Experiment gives Mg(OH)2 (P-3m1) a refractive index of 1.57 (brucite, at 589 nm, single value) and a size of the birefringence of 0.021 (brucite). Calculations on brucite (Mg(OH)₂) with HSEsol (remark: of the electrons alone, at long wavelengths) yield a refraction index of 1.58 and a linear birefringence of 0.00696.
Calculations on BaEr₂CuO₅ (Pnma, orthorhombic) with LDA (remark: of the electrons alone, at long wavelengths) yield a refraction index of 2.94 and a linear birefringence of 1.01.
Calculations on SmNbO4 (C2/c) with revPBE+D3 (remark: of the electrons alone, at long wavelengths) yield a refraction index of 2.18 and a linear birefringence of 0.113.
With r2SCAN0, we obtain for BaGa₂Si₂O₈ (C2/c, monoclinic) (remark: of the electrons alone, at long wavelengths) a refraction index of 1.59 and a linear birefringence of 0.0154.
Experiment gives GaP (F-43m) a refractive index of 3.31. With r2SCAN with independent particles and r2SCAN's gap, at 589 nm, we obtain for zinc-blende GaP (geometry: r2SCAN) a refraction index of 3.47 and a linear birefringence of 0.000.
In the lab, NaI (Fm-3m) shows a refractive index of 1.85 (emission peak 415 nm). With r2SCAN+rVV10, we obtain for rock-salt NaI (remark: of the electrons alone, at long wavelengths) a refraction index of 1.79 and a linear birefringence of 0.000.
Measurements on BaZnF4 (Cmc21) find a refractive index of 1.5155 (single crystal, middle principal value, along polar a axis (A21am setting)). Calculations on BaZnF4 (Cmc21) with HSE06+D3 (remark: of the electrons alone, at long wavelengths) yield a refraction index of 1.52 and a linear birefringence of 0.0311.
Experiment gives BiVO4 (phase not stated) a refractive index of 2.45 (at 670 nm, mean index). With PBE0, we obtain for tetragonal scheelite BiVO₄ (remark: of the electrons alone, at long wavelengths) a refraction index of 2.42 and a linear birefringence of 0.168.